Computed values

Crystal & Symmetry & Case & Method & Remark & Result \\
\hline
Mn interstitial in a-SiO₂ & - & charge state q = 0, arithmetic mean over cells & DFT-r2SCAN & a learned potential made the glass & Bader charge of Mn (at the start of migration) 1.30 e; net spin moment (at the start of migration) 5 μB; distance from Mn to its nearest atom (at the start of migration) 1.88 Å; strain energy of the glass (at the start of migration) 7.04 eV \\
clean Ru(0001) & - & surface Ru atom (bonded to 9 Ru, and to S of the adsorbate; 0.1 Å above the adsorbate-free surface's top heavy atom; one of 2 alike) beside intact adsorbed H2S, θ = 0.99 nm⁻² & r²SCAN+rVV10 & at best metastable, as a reacted form is lower & shortest bond length Ru-Ru 2.62 Å; longest bond length Ru-Ru 2.77 Å; bond length Ru-S (to the adsorbate) 2.32 Å \\
OH on Se's site in free-standing monolayer PdSe2 (pentagonal) & - & - & DFT-HSE06 & such sites, shapes and spins missed their lab check & net spin moment (charge +1) 0.0 μB; net spin moment (charge 0) 1 μB; net spin moment (charge -1) 0.0 μB \\
tantalum carbide (TaC) & Fm3̄m & vacancy-mediated cobalt diffusion, replacing carbon, with a carbon-site vacancy as its partner & optB86b-vdW on r²SCAN geometries & the same calculation in r2SCAN missed its lab check & activation energy of diffusion at a fixed vacancy concentration 2.50 eV \\
unimolecular gas-phase decomposition of BCl₂(PH₃) to BCl₂ + PH₃ & - & - & ωB97M-V//ωB97X-D3(BJ) & not checked against measurements & bond dissociation energy at 0 K 0.84 eV \\
reaction TaBr* → Ta* + Br* on N-terminated ε-TaN(10-11) & - & - & RPBE//rev-vdW-DF2 & this method puts whole depositions too far uphill & reaction energy (each species adsorbed separately) 0.69 eV \\
bare W(110) & - & reaction [C5H4N]* + Hf(NMe2)4 → NMe2* + [C5H4N]Hf(NMe2)3* (Hf(NMe2)4 = tetrakis(dimethylamido)hafnium) at a full inhibitor layer of pyridine (bound by pyridine → C5H4N* + ½ H2; 4.7 per nm²), 1.48 nm² cell, gas at 10 Pa & transition-state theory on r²SCAN+rVV10 & not checked against measurements; from a constrained structure, not a true saddle; with estimated vibrations & log10 of the prefactor of the reaction from the adsorbed state in s⁻¹ (250 °C) 8.5; log10 of the rate constant of the reaction from the adsorbed state in s⁻¹ (250 °C) -30.3 \\
gas-phase reaction AlH2Cl → AlHCl + H & - & - & a collision-limit estimate on CCSD(T)//PBE0-D3(BJ) with Lindemann falloff & not checked against measurements & log10 of an upper bound on the rate constant in s⁻¹ (300 °C, in 100 Pa of N2) -19.8 \\
tetragonal (P4mm) BaTiO₃(001) sandwiched between short-circuited Cr(001) electrodes & - & 16 cation planes thick, ending in TiO2 below and BaO above, bcc Cr strained to fit the film, single domain, polarized away from the top interface, at the interface that the polarization points toward & r²SCAN+rVV10 & not checked against measurements; an interface reacted & distance from the film's outermost cations to the electrode's first plane 1.80 Å; buckling of the electrode's first plane 0.00 Å; Bader charge of the nearer half of the electrode 2.90 e/nm²; mean Bader charge of the film's outermost O -1.27 e; greatest height of the film's O beyond its outermost cations -0.08 Å \\
amorphous oxide with a metal composition of In:Ga:Zn = 2:3:1 & - & Zn atom (bonded to 4 O; 3.53 Å from the defect) at an O vacancy holding one H (charge -1; as H on metal; the missing O was bonded to 1 In and 2 Ga; nearest metals Ga at 2.0 Å, In at 2.1 Å, Ga at 2.2 Å, Ga at 2.6 Å and Ga at 3.4 Å) & DFT-r2SCAN & such values missed their lab check; a learned potential made the glass; it may ionize in a larger cell; metals trap two of the electrons, and in HSE06 such forms are almost never as stable as charge +1; the sign means little, as η is near 1 & quadrupole coupling C_Q of ⁶⁷Zn 19.7 MHz; field-gradient asymmetry η 0.95 \\
In-Zn-O in the amorphous phase (In:Zn at. ratio 1:3) & - & O atom (bonded to 2 In and 2 Zn; 3.63 Å from the defect) at interstitial H (charge -1; as a hydroxyl; nearest metals Zn at 2.2 Å, Zn at 2.4 Å, Zn at 2.4 Å, Zn at 2.4 Å and Zn at 2.4 Å) & DFT-r2SCAN & not checked against measurements; a learned potential made the glass; it may ionize in a larger cell; metals trap two of the electrons, and in HSE06 such forms are almost never as stable as charge +1; without the cell's charged background, about 0.2 eV higher per unit of positive charge; with the core hole its sign may differ & initial-state O 1s binding-energy shift (relative to its element's mean in the defect-free film) -0.23 eV; initial-state O 1s binding-energy shift (relative to the same atom without the defect) -0.02 eV \\
Rh(C₂H₅)(CO)₂ adsorbate on Rh(111) & - & - & rev-vdW-DF2 & - & longest C-O bond length within the adsorbate 1.23 Å; Rh-O bond length within the adsorbate 2.29 Å \\
4H-SiC & - & defect pair of interstitial nitrogen and interstitial hydrogen (Nᵢ–Hᵢ), 4H polytype, charge +1, Cs symmetry, atom: the defect's H, with 1 C as neighbours & DFT-r2SCAN & - & single-atom (Einstein) wavenumber (stiffest axis, with all other atoms held) 2895 cm-1; single-atom (Einstein) wavenumber (middle axis, with all other atoms held) 1473 cm-1; single-atom (Einstein) wavenumber (softest axis, with all other atoms held) 1071 cm-1 \\
SiPh(OMe)3 adsorbed on bare β-Mo2N(001) & - & coverage 0.69 per nm², intact & vdW-DF2 & the surface is metastable, as it has a lower form & shortest bond from adsorbate C to surface Mo 2.29 Å \\
MoCl* → Mo* + Cl* on B-precovered Mo(110) (23.2 B/nm²) & - & 1.12 nm² surface supercell & r²SCAN+rVV10//rev-vdW-DF2 & this method puts whole depositions too far uphill & reaction energy (each species adsorbed separately) 1.52 eV \\
Ce-doped polar orthorhombic Hf₀.₅Zr₀.₅O₂ (Pca2₁) with Ce on 6.25% of cation sites & - & (001) film, -2% biaxial strain, one Hf₁₅Zr₁₅Ce₂O₆₄ SQS & DFT-r2SCAN & not checked against measurements & lattice constant a 5.180 Å; lattice constant b 4.977 Å; lattice constant c 5.175 Å \\